DFT results

At the PBEsol on r²SCAN+rVV10 geometries level, a free-standing (001) film of 6 cation layers cut from polar orthorhombic (Pca21) Hf0.5Zr0.5O2 (polar axis c, Hf and Zr in alternate planes, 1×2 cell, with 2 × (OH⁻ added on the positive face and H⁺ added on the negative face), doped with 1 La for Hf and 1 interstitial H per 53 Å² cell, dopants in the outermost cation layer at the polarization's positive face) (remark: not checked against measurements) shows a ΔE_sol (host + hexagonal La2O3 + H2O → doped host + monoclinic HfO2) of -1.742 eV per La. According to PBEsol on r²SCAN+rVV10 geometries, a free-standing (001) slab of polar orthorhombic (Pca21) HfO2 with 6 cation layers (polar c axis, 1×2 supercell, 2 OH⁻ adsorbed on the positive surface and as many H⁺ on the negative, 2 La substituting for Hf and 1 O vacancy, all per 52 Å² cell, dopants in the central layers) (remark: not checked against measurements; the doped film is only metastable) has a La solution energy with hexagonal La2O3 as reactant and monoclinic HfO2 as product of 0.06 eV per La. According to r²SCAN+rVV10, an m-ZrO2 (-111) slab in vacuum (P21/c, 6 cation layers) (bare, doped with 1 La for Zr and 1 interstitial H per 44 Å² cell, dopants in the second cation layer) (remark: not checked against measurements) has a ΔE_sol (host + hexagonal La2O3 + H2O → doped host + monoclinic ZrO2) of 0.635 eV per La and a ΔE_vac(doped) − ΔE_vac(undoped) with ΔE_vac taken as dopant-side face minus far face of 0.61 eV.